bismuth iron oxide Bi2FeO6 (P321) | r2SCAN | density 8.11 g/cm³ | cohesive energy 4.12 eV/atom
barium zinc germanide BaZnGe (P63/mmc) | r2SCAN | density 5.52 g/cm³ | energy above competing phases -52 meV/atom | cohesive energy 3.06 eV/atom | states at Fermi level 0.17 per eV per atom
Sr5Mo2N7 (P-1) | r²SCAN+rVV10 | density 4.92 g/cm³ | energy above competing phases -14 meV/atom | cohesive energy 5.11 eV/atom
MnGa2 (P-1) | r2SCAN | density 7.09 g/cm³ | energy above competing phases 83 meV/atom | cohesive energy 3.06 eV/atom | states at Fermi level 0.46 per eV per atom
intermetallic TaRh7 (Fm-3m) | r2SCAN | density 13.28 g/cm³ | energy above competing phases 33 meV/atom | cohesive energy 6.02 eV/atom | states at Fermi level 1.01 per eV per atom
vanadium gallium nitride V3GaN (Cmcm) | PBEsol | density 6.79 g/cm³ | energy above competing phases -2 meV/atom | states at Fermi level 0.81 per eV per atom
cubic antiperovskite ClLi3O | r²SCAN+rVV10 | density 2.13 g/cm³ | energy above competing phases 24 meV/atom | cohesive energy 3.83 eV/atom
rock-salt GaTe (Fm-3m) | r2SCAN | density 6.52 g/cm³ | energy above competing phases 229 meV/atom | cohesive energy 2.77 eV/atom | states at Fermi level 0.37 per eV per atom [measured: GaTe (monoclinic, C2/m): density 5.44 g/cm³]
intermetallic LiAg7 (P4/mmm) | r2SCAN | density 9.34 g/cm³ | energy above competing phases 6 meV/atom | cohesive energy 2.76 eV/atom | states at Fermi level 0.28 per eV per atom
zirconium antimonide Zr3Sb (I-4) | r²SCAN+rVV10 | density 7.14 g/cm³ | energy above competing phases -17 meV/atom | cohesive energy 5.78 eV/atom | states at Fermi level 0.60 per eV per atom
intermetallic La3Ag3Bi4 (I-43d) | r2SCAN | density 9.26 g/cm³ | energy above competing phases 45 meV/atom | cohesive energy 3.71 eV/atom
intermetallic Y5Pb3 (P63/mcm) | r²SCAN+rVV10 | density 7.62 g/cm³ | energy above competing phases -78 meV/atom | cohesive energy 4.64 eV/atom | states at Fermi level 0.51 per eV per atom
X2-Lu2SiO5 (C2/c) | r2SCAN | density 7.42 g/cm³ | energy above competing phases -10 meV/atom | cohesive energy 7.06 eV/atom [measured: density 7.4 g/cm³ (298 K, Ce-activated)]
intermetallic ScPd15Cu4 (P4/mmm) | revTPSS | density 11.14 g/cm³ | states at Fermi level 1.00 per eV per atom
Sc5MgCo4 (P4/mmm) | r2SCAN | density 4.67 g/cm³ | energy above competing phases 3 meV/atom | cohesive energy 4.35 eV/atom | states at Fermi level 0.37 per eV per atom
scandium zirconium nitride Sc2Zr3N4 (C2/m) | r2SCAN | density 5.87 g/cm³ | energy above competing phases 58 meV/atom | cohesive energy 6.75 eV/atom | states at Fermi level 0.31 per eV per atom
titanium vanadium nitride Ti7VN8 (Fm-3m) | r²SCAN+rVV10 | density 5.51 g/cm³ | energy above competing phases 7 meV/atom | cohesive energy 6.80 eV/atom | states at Fermi level 0.36 per eV per atom
intermetallic Ni2Ga (P63/mmc) | r2SCAN | density 9.05 g/cm³ | energy above competing phases 32 meV/atom | cohesive energy 4.33 eV/atom | states at Fermi level 0.39 per eV per atom
tantalum niobium carbide TaNb3C4 (Pm-3m) | r²SCAN+rVV10 | density 9.44 g/cm³ | energy above competing phases 9 meV/atom | cohesive energy 8.12 eV/atom | states at Fermi level 0.34 per eV per atom
intermetallic Rh2Ga (Pnma) | r2SCAN | density 11.10 g/cm³ | energy above competing phases -2 meV/atom | cohesive energy 5.06 eV/atom | states at Fermi level 0.59 per eV per atom
hafnium telluride Hf5Te (C2/m) | r2SCAN | density 12.79 g/cm³ | energy above competing phases 161 meV/atom | cohesive energy 5.81 eV/atom | states at Fermi level 1.07 per eV per atom
potassium silver zirconium sulfide KAgZrS3 (Cmcm) | r2SCAN | density 4.00 g/cm³ | energy above competing phases 38 meV/atom | cohesive energy 4.39 eV/atom
cesium neodymium copper sulfide CsNd2CuS4 (Cmcm) | HSE06 | density 4.85 g/cm³ | energy above competing phases -21 meV/atom
BiLiO6Si2 (C2/c) | r2SCAN | density 5.25 g/cm³ | energy above competing phases 28 meV/atom | cohesive energy 5.53 eV/atom
scandium aluminum oxide Sc3AlO6 (R3) | r2SCAN | density 3.97 g/cm³ | energy above competing phases 69 meV/atom | cohesive energy 6.92 eV/atom
yttrium gallium telluride YGaTe3 (Cmc21) | rev-vdW-DF2 | density 5.30 g/cm³ | energy above competing phases 45 meV/atom
intermetallic TmPd6Bi (Fm-3m) | r2SCAN | density 12.49 g/cm³ | states at Fermi level 0.31 per eV per atom
stannite Cu2CdSiTe4 (I-42m) | r²SCAN+rVV10 | density 5.86 g/cm³ | cohesive energy 3.24 eV/atom [measured: density 5.8811 g/cm³ (tetragonal, calculated from X-ray cell)]
intermetallic NiCu2 (P-3m1) | r²SCAN+rVV10 | density 9.43 g/cm³ | energy above competing phases 21 meV/atom | cohesive energy 4.37 eV/atom | states at Fermi level 0.46 per eV per atom
intermetallic Mg8Al (C2/m) | r²SCAN+rVV10 | density 1.89 g/cm³ | energy above competing phases 19 meV/atom | cohesive energy 2.02 eV/atom | states at Fermi level 0.39 per eV per atom
SbScSe3 (P21/m) | r²SCAN+D4 | density 5.06 g/cm³ | energy above competing phases 26 meV/atom
yttrium manganese iron oxide Y2MnFeO6 (P21/c) | r²SCAN+U | density 5.64 g/cm³ | energy above competing phases 8 meV/atom